Computed values

MACE-MPA-0+D3(BJ) (machine-learned potential) run on AgNbS3 (R3c), +2.4% uniaxial strain parallel to [1-100] finished: E_strained − E_unstrained = -10.75 meV atom⁻¹, uniaxial stress (tension positive) = 1.569 GPa
DFT-r2SCAN run on Mg2Cl3Br (P-6m2) (remark: without LO-TO splitting) finished: highest phonon wavenumber at q = 0 (without LO–TO splitting) = 341 cm-1
DFT-PBEsol run on La3FeAl2O9 (P4/mmm), +2.4% isotropic strain within the (001) plane finished: calculated band gap = 0.0 eV
rev-vdW-DF2 run on TaMoS2Se2 (P3m1) finished: calculated band gap = 0.0 eV
MACE-MPA-0 (machine-learned potential) run on NbMo2CrN4 (P2/m), -1.5% isotropic strain within the (100) plane finished: E_strained − E_unstrained = 9.512 meV atom⁻¹, average in-plane stress (tensile positive) = -10.49 GPa
DFT-PBE run on OsSi (Pm-3m), +4.5% shear strain between [110] and [001] (remark: doubtful) finished: average DOS within approximately ±0.2 eV of the Fermi level = 0.135 states/eV per atom, E_strained − E_unstrained = 6.922 meV atom⁻¹
vdW-DF-C09 run on Al6P5As (P3m1) finished: CBM effective mass = 0.35 m0
DFT-PBE run on MoCo2Al (P4/mmm) (remark: doubtful) finished: net spin moment = 0.5 Bohr magnetons per atom
DFT-PBEsol run on HfCoNiSi2 (Cmme) finished: average DOS within approximately ±0.2 eV of the Fermi level = 0.572 states/eV per atom
DFT (LDA) run on CrNbS4 (Cmmm) finished: ΔE_f = -0.9 eV per atom
DFT-r2SCAN run on TiTaRu2 (P4/mmm) finished: average DOS within approximately ±0.2 eV of the Fermi level = 0.741 states/eV per atom, average v_F = 3.374 10⁵ m/s
rev-vdW-DF2 run on W3MoSe8 (Pmm2), -0.8% uniaxial strain parallel to [100] finished: cell parameter a = 3.276 Å, lattice constant b = 13.09 Å, lattice parameter c = 5.730 Å, density = 8.643 g cm⁻³, ⟨d_NN⟩ = 2.540 Å, shortest center-to-vertex distance in the Mo coordination polyhedron = 2.537 Å
DFT-PBEsol run on La2RuScO6 (P4/mmm) (remark: doubtful) finished: net spin moment = 0.0 Bohr magnetons per atom
HSE06@PBE run on MgCdS2 (R-3m) finished: calculated band gap = 2.4 eV
DFT-PBEsol run on NbZrO4 (P-4m2) finished: cell parameter a = 3.558 Å, lattice parameter c = 5.060 Å, density = 6.430 g cm⁻³, ⟨d_NN⟩ = 2.058 Å, shortest center-to-vertex distance in the Zr coordination polyhedron = 2.074 Å, longest Zr–X distance (X = first-shell neighbor) = 2.074 Å
HSE06@PBE run on Rb2PtS2 (Immm), +1.5% biaxial strain in the (001) plane finished: calculated smallest direct gap = 2.793 eV